## InN<sub>4</sub>ScY<sub>2</sub> (R-3m)
GGA-PBE results
calculated largest E<sub>g</sub> near the Fermi energy: 0.857 eV
calculated energy gap between occupied and unoccupied states: 0.857 eV

## tetragonal BaO<sub>2</sub> (I4/mmm), (001)-oriented surface, t<sub>film</sub> = 3.5 Å
MS2 results
remark: doubtful: it includes the strain energy of another functional's geometry
surface energy σ: 0.34 J/m^2

## Cu<sub>2</sub>GaO<sub>4</sub>Sc (P-3m1), Va<sub>Cu</sub><sup>×</sup> center, periodic cell with 32 atoms
vdW-DF-C09 results
calculated largest E<sub>g</sub> near the Fermi energy: 1.237 eV
calculated energy gap between occupied and unoccupied states: 0.000 eV

## Nb<sub>3</sub>O<sub>8</sub>Ta (Pmmm)
LAK results
remark: doubtful: it includes the strain energy of another functional's geometry
ΔH<sub>f</sub>: -2.74 eV/atom

## NbO<sub>4</sub>Ti, (100)-oriented slab, approximately 10 Å in thickness, {110}-oriented with respect to the parent tetragonal axes
GGA-PBEsol results
unit-cell edge length a: 2.956 Å
length of lattice vector b: 6.755 Å
nearest-neighbor distance averaged over all atoms: 1.917 Å
thickness between the outermost atoms: 9.118 Å

## TaW<sub>2</sub> (Fmmm), (100)-oriented surface, t<sub>film</sub> = 8.0 Å
GGA-PBEsol results
remark: doubtful: the cells may differ in a second way, such as a distortion that only some of them made, so their differences needn't come from the stated change
electronic DOS in a window of about ±0.2 eV centered on the Fermi energy: 0.982 states/eV per atom

## TiGeO4 (P21/c), (001) surface, 9.8 Å film
rigid-ion Morse (force field) results
surface energy σ: 1.92 J/m^2

## Ge3Si5 (P3m1), neutral Si vacancy (site 3 of 5), 32-atom cell, Si-rich
GGA-PBEsol results
formation energy E<sub>f</sub>: 2.41 eV

## NbP<sub>2</sub>Ta (P1), S<sub>P</sub> center (site 3 of 4), site fraction 1/12
r²SCAN results
unit-cell edge length a: 3.332 Å
length of lattice vector b: 6.166 Å
c: 6.652 Å
average nearest-neighbor distance at the 6-coordinate dopant site: 2.535 Å
ΔV<sub>atom</sub>/V<sub>atom</sub>: -0.303 %

## AsCsFe<sub>2</sub>Si (I4mm), (100)-oriented surface, t<sub>film</sub> = 5.5 Å
GGA-PBEsol results
nearest-neighbor distance averaged over all atoms: 2.549 Å
extent of the slab's atomic coordinates along the surface normal: 5.570 Å
shortest interatomic distance: 2.268 Å

## Ca3S2Se (P-6m2), (11-20) surface, 10.0 Å film
r2SCAN+rVV10 results
EA: 2.24 eV

## PbS<sub>2</sub>Sn (R-3m)
DFT-LDA results
calculated band gap: 0.00 eV
observed: PbS2Sn (Pnma): optical gap 1.05 eV